First-principles data

Crystal  Space group  Case  Functional  Result
LiCl₃  Pnma, no. 62  -  r²SCAN  TDDFT reflectance at 58.4 nm 7.0 %; TDDFT reflectance at 30.4 nm 0.23 %; TDDFT absorption depth at 58.4 nm 11.9 nm; TDDFT absorption depth at 30.4 nm 354.4 nm; 1/e absorption depth at 30.4 nm normalised to that at 58.4 nm 29.9
Sn₇Sc₂  Immm, no. 71  -  r²SCAN  imaginary part of the interband dielectric function averaged over 800–2500 nm 66.8; spectrally averaged (700–1350 nm) volume-normalised absorption of a small nanosphere in water 2.7 μm² per μm³; spectrally averaged (400–700 nm) volume-normalised absorption of a small nanosphere in water 12.7 μm² per μm³
BiRbCl₂F₂  Cmcm, no. 63  -  HSE  calculated minimum direct band gap 5.40 eV
PdLi₂H₃  Cmcm, no. 63  -  r²SCAN  total magnetic moment per atom 0.0 μ_B/atom
ZrNI  P2₁/c, no. 14  temperature: 300  Boltzmann equation in r2SCAN+rVV10  average κL at room temperature (BTE, r2SCAN) 5.83 W/m-K
Bi₂ClF₅  Cm, no. 8  -  vdW-DF-cx  theoretical density 6.93 g cm⁻³; ΔE vs. competing phases 63 meV atom⁻¹
BeCoLaSi₂  I4̄m2, no. 119  -  r²SCAN  total magnetic moment per atom 0.0 μ_B/atom
Be₃Li₂Si  R3̄m, no. 166  -  phonons alone in r2SCAN, at 300 K  electron mean free path λ at room temperature (r2SCAN) 19.5 nm
AgLi₂Sb  F4̄3m, no. 216  -  r²SCAN  ΔEf -0.5 eV per atom
ZnBe(CN2)2  C222  -  HSE  calculated minimum direct band gap 5.13 eV; theoretical density 2.85 g cm⁻³
Li3MgAu2In2  P-4m2  -  r²SCAN  second-largest principal plasma energy ħω_p as a fraction of the largest 1
LaGeI  P-3m1  -  r2SCAN+rVV10  theoretical density 5.78 g cm⁻³; ΔE vs. competing phases 9 meV atom⁻¹; energy of cohesion 4.54 eV per atom; density of states at the Fermi energy 0.36 per eV per atom
K2Cd(TeO3)2  R-3m  -  r²SCAN  ΔEf -1.4 eV per atom
HgTh₃C  Pm3̄m, no. 221  -  GGA-PBEsol  volume 25 Å³ per atom
NaTcO3  Pm-3m  -  r²SCAN  largest atom-resolved magnetic moment 0.56 μ_B; magnetic polarization J 0.00 T; magnitude of the spin polarisation P at the Fermi energy 0.0 %; energy gain of the FM state over the most stable alternative spin configuration -28 meV per magnetic atom
MgYNaSb₂  P3m1, no. 156  start: r²SCAN  G0W0 from r2SCAN  G0W0-corrected r2SCAN minimum direct band gap 2.11 eV; difference between the direct and fundamental band gaps (G0W0 from r2SCAN) 0.81 eV